r²SCAN gives RbBi(SCN)<sub>4</sub> [P2<sub>1</sub>2<sub>1</sub>2] a maximum thickness-shear electromechanical coupling coefficient k² of 1.1 %, a highest transverse thin-film piezoelectric coefficient e<sub>31</sub>,f of 0.10 C/m² and a maximum harvesting FOM (e<sub>31</sub>,f)²/(ε_0ε_r) of 0.09 GPa.
r²SCAN gives Cu2InAlSe4 [I-42m] a maximum thickness-shear electromechanical coupling coefficient k² of 0.5 %, a highest transverse thin-film piezoelectric coefficient e<sub>31</sub>,f of 0.13 C/m² and a maximum harvesting FOM (e<sub>31</sub>,f)²/(ε_0ε_r) of 0.17 GPa.
r²SCAN gives BaSi<sub>6</sub>ON<sub>8</sub> [Imm2] a maximum thickness-shear electromechanical coupling coefficient k² of 2.3 %, a highest transverse thin-film piezoelectric coefficient e<sub>31</sub>,f of 0.84 C/m² and a maximum harvesting FOM (e<sub>31</sub>,f)²/(ε_0ε_r) of 6.9 GPa.
r²SCAN+U and HSE06 predicts that ZnCo<sub>3</sub>F<sub>8</sub> [C222] has a maximum thickness-shear electromechanical coupling coefficient k² of 0.1 %, a highest transverse thin-film piezoelectric coefficient e<sub>31</sub>,f of 0.04 C/m² and a maximum harvesting FOM (e<sub>31</sub>,f)²/(ε_0ε_r) of 0.04 GPa.
r²SCAN+rVV10 and r²SCAN predicts that ordered Ba<sub>3</sub>As<sub>0.5</sub>P<sub>1.5</sub> [R3] has a maximum thickness-shear electromechanical coupling coefficient k² of 0.3 %, a highest transverse thin-film piezoelectric coefficient e<sub>31</sub>,f of 0.07 C/m² and a maximum harvesting FOM (e<sub>31</sub>,f)²/(ε_0ε_r) of 0.03 GPa.
r²SCAN gives ferroelectric LiNbO3 [R3c] a maximum thickness-shear electromechanical coupling coefficient k² of 51.9 %, a highest transverse thin-film piezoelectric coefficient e<sub>31</sub>,f of 4.57 C/m² and a maximum harvesting FOM (e<sub>31</sub>,f)²/(ε_0ε_r) of 48.3 GPa.
r²SCAN gives Hf<sub>2</sub>Pd<sub>2</sub>GaBi [I-42d] a maximum thickness-shear electromechanical coupling coefficient k² of 0.4 %, a highest transverse thin-film piezoelectric coefficient e<sub>31</sub>,f of 0.25 C/m² and a maximum harvesting FOM (e<sub>31</sub>,f)²/(ε_0ε_r) of 0.29 GPa.
r²SCAN+rVV10 and r²SCAN predicts that Ca<sub>2</sub>ZnBi<sub>2</sub> [Cmc2<sub>1</sub>] has a maximum thickness-shear electromechanical coupling coefficient k² of 25.6 %, a highest transverse thin-film piezoelectric coefficient e<sub>31</sub>,f of 1.75 C/m² and a maximum harvesting FOM (e<sub>31</sub>,f)²/(ε_0ε_r) of 9.7 GPa.
r²SCAN+rVV10 and r²SCAN predicts that Sr2SnS4 [Ama2] has a maximum thickness-shear electromechanical coupling coefficient k² of 15.6 %, a highest transverse thin-film piezoelectric coefficient e<sub>31</sub>,f of 0.77 C/m² and a maximum harvesting FOM (e<sub>31</sub>,f)²/(ε_0ε_r) of 6.1 GPa.
r²SCAN+rVV10 and r²SCAN gives La<sub>3</sub>InS<sub>6</sub> [Cmc2<sub>1</sub>] a maximum thickness-shear electromechanical coupling coefficient k² of 0.3 %, a highest transverse thin-film piezoelectric coefficient e<sub>31</sub>,f of 0.10 C/m² and a maximum harvesting FOM (e<sub>31</sub>,f)²/(ε_0ε_r) of 0.09 GPa.
r²SCAN+rVV10 and r²SCAN gives CuHgSI [Pna21] a maximum thickness-shear electromechanical coupling coefficient k² of 4.2 %, a highest transverse thin-film piezoelectric coefficient e<sub>31</sub>,f of 0.25 C/m² and a maximum harvesting FOM (e<sub>31</sub>,f)²/(ε_0ε_r) of 0.52 GPa.
r²SCAN predicts that Al<sub>2</sub>TiO<sub>5</sub> [Cmc2<sub>1</sub>] has a maximum thickness-shear electromechanical coupling coefficient k² of 0.7 %, a highest transverse thin-film piezoelectric coefficient e<sub>31</sub>,f of 0.80 C/m² and a maximum harvesting FOM (e<sub>31</sub>,f)²/(ε_0ε_r) of 4.0 GPa.
r²SCAN predicts that Rb2ThF6 [P-62m] has a maximum thickness-shear electromechanical coupling coefficient k² of 4.5 %, a highest transverse thin-film piezoelectric coefficient e<sub>31</sub>,f of 0.31 C/m² and a maximum harvesting FOM (e<sub>31</sub>,f)²/(ε_0ε_r) of 1.8 GPa.
r²SCAN and HSE06 gives Zn2MnWN4 [I-42m] a maximum thickness-shear electromechanical coupling coefficient k² of 1.5 %, a highest transverse thin-film piezoelectric coefficient e<sub>31</sub>,f of 0.50 C/m² and a maximum harvesting FOM (e<sub>31</sub>,f)²/(ε_0ε_r) of 2.3 GPa.
r²SCAN+U and HSE06 predicts that Co5GaS8 [F-43m] has a maximum thickness-shear electromechanical coupling coefficient k² of 0.4 %, a highest transverse thin-film piezoelectric coefficient e<sub>31</sub>,f of 0.18 C/m² and a maximum harvesting FOM (e<sub>31</sub>,f)²/(ε_0ε_r) of 0.27 GPa.
r²SCAN gives metanatrolite (Na<sub>2</sub>Al<sub>2</sub>Si<sub>3</sub>O<sub>10</sub>) [C2] a maximum thickness-shear electromechanical coupling coefficient k² of 3.0 %, a highest transverse thin-film piezoelectric coefficient e<sub>31</sub>,f of 0.31 C/m² and a maximum harvesting FOM (e<sub>31</sub>,f)²/(ε_0ε_r) of 1.4 GPa.